Task: estimate the r2SCAN+D3(BJ)-ATM result for the neutral Pd vacancy (V_Pd) (site 4 of 7) in Pd₁₃In₃ (Amm2) (32 atoms per supercell).
Answer: electronic density of states near the Fermi level (within about 0.4 eV) 0.742 states/eV per atom

Q: What does r2SCAN give for a P dopant on a N site (P_N) in LaIrSiN (P4/nmm) (site fraction 1/8)?
A: The electronic density of states near the Fermi level (within about 0.4 eV) is 0.277 states/eV per atom.

Task: estimate the HSEsol result for HfZrCu₆ (Pmm2).
Answer: electronic density of states near the Fermi level (within about 0.4 eV) 0.397 states/eV per atom

Task: estimate the BEEF-vdW result for Mg₃LaY₂Ag₃ (Amm2).
Answer: electronic density of states near the Fermi level (within about 0.4 eV) 0.906 states/eV per atom and ΔE_mix vs. P-62m MgLaAg and P-62m MgYAg 6.001 meV atom⁻¹

Task: estimate the r2SCAN+SOC result for La₃Pt₄Zn₄ (C2/m).
Answer: electronic density of states near the Fermi level (within about 0.4 eV) 0.492 states/eV per atom

Task: estimate the r2SCAN-L result for CaRuCoSi2 (I-4m2).
Answer: electronic density of states near the Fermi level (within about 0.4 eV) 0.492 states/eV per atom

Q: What does HSEsol give for Zr5CoSb3 (P63/mcm)?
A: The electronic density of states near the Fermi level (within about 0.4 eV) is 0.522 states/eV per atom.

Task: estimate the PBEsol result for a Hg dopant on an Al site (Hg_Al) (next to 8 Al, 3 Mo and 1 W) in WMo₂Al₈ (C2/m) (site fraction 1/24).
Answer: electronic density of states near the Fermi level (within about 0.4 eV) 0.296 states/eV per atom

Q: What does v2-sregTM give for a Mg dopant on a Si site (Mg_Si) in Ta₂Si (ditantalum silicide) (I4/mcm) (x_Mg = 12.5%)?
A: The electronic density of states near the Fermi level (within about 0.4 eV) is 0.599 states/eV per atom.

Task: estimate the optPBE-vdW result for WSiGe (Cmmm).
Answer: electronic density of states near the Fermi level (within about 0.4 eV) 0.199 states/eV per atom

Q: What does HISS give for Mg₃YZn₃ (P6₃/m)?
A: The electronic density of states near the Fermi level (within about 0.4 eV) is 0.285 states/eV per atom.

Task: estimate the HSE06 result for an Ag dopant on an Ir site (Ag_Ir) (next to 1 Au and 6 La) in La₆Ir₂CoAu (R3) (site fraction 1/6).
Answer: electronic density of states near the Fermi level (within about 0.4 eV) 0.716 states/eV per atom